According to vdW-DF-cx, K2NiF4-type Sr2VO4 (+1.5% biaxial (110) strain at constant perpendicular cell length) has a density of states within about 0.2 eV of the Fermi level of 0.330 states/eV per atom, a spin polarisation near the Fermi level of 83.74 % and a largest spin moment on one atom of 0.758 μB.

According to GGA-PBEsol, Pt7Ag (space group Fm-3m) has a density of states within about 0.2 eV of the Fermi level of 1.315 states/eV per atom, a shear modulus (Hill average) of 82.15 GPa, a Young's modulus (Hill average) of 223.4 GPa, an elastic constant C11 of 347.0 GPa, an elastic constant C12 of 225.3 GPa and an elastic constant C44 of 100.5 GPa.

At the GGA-PBE level, TaIrCo2 (space group P4/mmm) (+2.25% shear strain between [110] and [001]) shows a density of states within about 0.2 eV of the Fermi level of 0.823 states/eV per atom, a mean Fermi velocity of 2.985 10⁵ m/s, an energy relative to the unstrained cell of 3.945 meV/atom and a shear stress of 4.270 GPa.

According to GGA-PBE, ordered Ta0.5Nb0.5P (space group R-3m) has a density of states within about 0.2 eV of the Fermi level of 0.738 states/eV per atom, a mean Fermi velocity of 6.147 10⁵ m/s, a Drude plasma energy (mean over directions) of 7.695 eV, a Drude plasma energy (in the basal plane) of 7.693 eV, a Drude plasma energy (along c) of 7.699 eV and a resistivity times mean free path, ρλ (mean over directions) of 6.006 10⁻¹⁶ Ω m².

At the LAK level, ε-Ag3Sn shows a density of states within about 0.2 eV of the Fermi level of 0.272 states/eV per atom.

According to RPBE, ordered Ta0.5Nb0.5Al3 (space group P4/mmm) has a density of states within about 0.2 eV of the Fermi level of 0.131 states/eV per atom.

At the RPBE level, LaRu2P2 (space group I4/mmm) (with the lattice vectors of LaNi2P2) shows a density of states within about 0.2 eV of the Fermi level of 0.450 states/eV per atom.

At the SCAN level, ZrWSi4 (space group F222) shows a density of states within about 0.2 eV of the Fermi level of 0.259 states/eV per atom.